Simulation summary

amorphous InGaZnO4 (cooled at 270 K/ps), O atom (bonded to 1 In, 1 Ga and 1 Zn at 1.85 to 2.03 Å), defect-free, quenched sample 1 by DFT-r2SCAN (remark: such values missed their lab check; a learned potential made the glass) -> nuclear quadrupole coupling constant C_Q of ¹⁷O 4.25 MHz, asymmetry η_Q of the quadrupole coupling tensor 0.37